1. HfZr₂TiO₈ (hafnium zirconium titanium oxide) (I-4, #82), v_Ti⁰, 48 atoms per supercell: r2SCAN meta-GGA calculated widest band gap in the vicinity of the Fermi level 2.196 eV, calculated E_gap (HOMO-LUMO) 0.827 eV
2. CuAu-ordered AlGaAs₂, v_Al⁰, pure-element reservoirs, 32-atom supercell: DFT (PBE) defect formation enthalpy ΔH_f 3.9 eV
3. Sr4CuCoN4 (C2/m): MACE-MPA-0 (machine-learned potential) isotropic shear modulus μ (Hill approximation) 29.39 GPa, VRH Young's modulus 76.17 GPa, Hill-averaged Poisson ratio 0.296, longitudinal wave speed c_L in a polycrystal 4.583 km s⁻¹, speed of sound (shear waves, polycrystal) 2.468 km s⁻¹, Debye temperature from elastic constants 311.8 K
4. Sb₄AsPS₄ (Cm, #8): PET-MAD-S 1.6 (machine-learned potential) atomic volume 25 Å3/atom
5. Hf₃W₃C₅N (P31m, #157): r2SCAN meta-GGA ΔE_f -0.4 eV atom⁻¹
6. Ge₃Si₃N₈ (R3, #146), B_Si, sublattice concentration 1/6: DFT (PBE) a-axis length 9.372 angstrom, cell parameter along the c axis 5.748 angstrom, average distance from the impurity site to the 4 nearest atoms 1.629 angstrom, relative change in mean atomic volume -2.413 %
7. Sc2AlB5N8 (Cm): r2SCAN meta-GGA atomic volume 9 Å3/atom
8. rhombohedral BaTiO3 (R3m), F substituting for O, 1 in 21: SevenNet-l3i5+D3(BJ) (machine-learned potential) ΔE_sub -1.0 eV
9. ZnWO4 (P2/c), (001) surface, 5.0 Å film: DFT (PBEsol) calculated energy gap 3.6 eV
10. ZrO₂ (zirconium oxide) (P4₂/nmc, #137), Sc_Zr, sublattice concentration 1/8: PBE0 calculated E_gap (HOMO-LUMO) 0.000 eV, total spin magnetic moment of the cell 1 Bohr magnetons, largest on-site spin moment 0.083 Bohr magnetons
11. Sr2SeS (P4/mmm), P substituting for Se, 1 in 8: DFT (PBE) total spin magnetic moment of the cell 1 Bohr magnetons, largest on-site spin moment 0.221 Bohr magnetons
12. NiFe intermetallic (P4/nmm, #129), (110) face, film 7.0 angstroms in thickness: DFT (PBE) vacuum work function 4.5 eV
13. NaLiC₂ (sodium lithium carbide) (C2, #5), Sr_Na (14-fold site), sublattice concentration 1/6: DFT (PBE) (remark: doubtful) total spin magnetic moment of the cell 0.250 Bohr magnetons, largest on-site spin moment 0.013 Bohr magnetons
14. HfZrSe3Te (Pm), sheet, 2 layers: PBE+D3(BJ) vacuum work function 5.0 eV
15. In₃Al₂P₄Sb (Cm, #8), (010) face, film 8.2 angstroms in thickness: DFT (PBE) (remark: doubtful: it includes the strain energy of another functional's geometry) surface energy per unit area 0.5 J m-2
16. Zr₂Ti₂NbN₅ (zirconium titanium niobium nitride) (C2/m, #12), (100) face, film 9.1 angstroms in thickness: DFT (PBE) surface energy per unit area 2.5 J m-2
17. Hf₂TiN₃ (hafnium titanium nitride) (Immm, #71): DFT (PBEsol) a-axis length 3.128 angstrom, lattice parameter b 4.417 angstrom, cell parameter along the c axis 9.361 angstrom, crystal density 11.48 g/cm^3, avg. NN distance r_NN 2.194 angstrom, smallest interatomic separation 2.193 angstrom
18. alpha-MoCl3 (C2/m): DFT (PBEsol) calculated energy gap 0.2 eV
19. ZrSnS2Te2 (P3m1), La substituting for Zr, 1 in 4: PET-MAD-S 1.6 (machine-learned potential) (remark: doubtful: it includes the strain energy of another functional's geometry) ΔE_sub -0.2 eV
20. MgCdS₂ (magnesium cadmium sulfide) (R-3m, #166), v_S⁰, pure-element reservoirs, 28-atom supercell: LAK (remark: doubtful: it includes the strain energy of another functional's geometry) defect formation enthalpy ΔH_f 2.9 eV
21. InGaAs₂ (indium gallium arsenide) (P3m1, #156), (11-20) face, film 4.1 angstroms in thickness: r2SCAN meta-GGA calculated E_g^dir 2.030 eV [experimental value: bulk Ga0.5In0.5As (alloy, F-43m): band gap 0.81 eV]
22. Hf₂ZrS₂Se₄ (P3m1, #156): PET-OMat-S+D3(BJ) (machine-learned potential) bulk elastic modulus 41 GPa
23. NiH, (001) film, about 11 Å thick, with Co for the outermost Ni: WC vacuum work function 4.9 eV
24. SnTiS4 (P-3m1), V substituting for Ti, 1 in 4: r²SCAN+D3(BJ) ΔE_sub 1.9 eV